First-principles data

Ba2AlTaO6 in P4/mmm, +1% biaxial strain in the (100) plane
functional: PET-OMat-S (machine-learned potential)
E_strained − E_unstrained: 2.249 meV atom⁻¹
mean biaxial stress (tension positive): 2.654 GPa